Formula; Symmetry; System; Functional; Remark; Result
Nb4VCo5; #123; -; r²SCAN; -; atomic volume 13 A^3/atom
Pb3ZnS2Te2; #156; -; PBEsol; -; electron effective mass 0.43 m_e
CaMnAu2; #225; -; LDA; -; net spin moment 1.1 Bohr magnetons per atom
Mn2Cu9Sb; #123; on the lattice of Mn2Ni9Sb; N12; -; net spin moment 0.6 Bohr magnetons per atom
NiCo3Si8; Cmmm; -; r²SCAN; -; atomic volume 13 A^3/atom
CrCoPd6; P4/mmm; -; optB86b-vdW; not the ground state; net spin moment 0.7 Bohr magnetons per atom
KScSSe; #160; -; MACE-MPA-0 (machine-learned potential); -; "arithmetic mean of the Voigt and Reuss shear moduli 27.04 GPa; isotropic Young's modulus in the Voigt–Reuss–Hill (VRH) scheme 66.85 GPa; C11 84.66 GPa; C12 23.63 GPa; C13 22.11 GPa; C33 75.73 GPa"
LaLuSe3; #62; -; r²SCAN; -; hole effective mass (harmonic mean over directions) 0.423 m_e